Computed values

With PBEsol, we obtain for ordered Cs$_{0.4}$Li$_{0.6}$At (C2/m) (+3.6% biaxial strain in the (100) plane, other dimensions held) a strain energy per atom of 6.849 meV/atom and a mean in-plane normal stress in the tension-positive convention of 0.693 GPa.
With rSCAN, we obtain for Ca$_2$PtAu (Amm2) a V/N of 24 Å3/atom.
Calculations on VNi$_2$Al (Fm-3m) with HSE06 (remark: doubtful: it includes the strain energy of another functional's geometry) yield an enthalpy of formation of -0.4 eV atom⁻¹.
With SevenNet-l3i5 (machine-learned potential), we obtain for BaSrInRh3O8 (R3m) an enthalpy of formation of -1.4 eV atom⁻¹.
When CaAlSiN3 (Cmc21) is measured, the density is 3.26 g/cm³ (Eu2+-activated phosphor). With HSE06, we obtain for CaAlSiN$_3$ (P2$_1$) a cell length a of 5.645 Å, a unit-cell parameter b of 5.035 Å, a lattice parameter c of 5.662 Å, a volumetric mass density of 3.257 g/cm^3, a mean nearest-neighbour (NN) spacing of 1.867 Å and a conventional unit cell angle β of 119.6 degrees.
Calculations on La$_3$YLu$_2$Se$_3$S$_3$ (Cm) with PBEsol yield a density of states within about 0.4 eV of the Fermi energy of 0.456 states/eV per atom, a modulus of rigidity (Hill average) of 43.06 GPa, a Young's modulus (Voigt–Reuss–Hill average) of 111.1 GPa, a max. Γ phonon freq. (computed cell) of 300.9 cm^-1, an excess enthalpy over a mechanical mixture of R3m LaYSeS and R3m LaLuSeS of 1.250 meV/atom and a ν$_{VRH}$ of 0.290.
Calculations on Li4BaAs2 (R-3m) with PBEsol yield a V/N of 20 Å3/atom.
Calculations on Zn$_3$Ga$_5$ (R-3m) with PBEsol yield a V/N of 16 Å3/atom.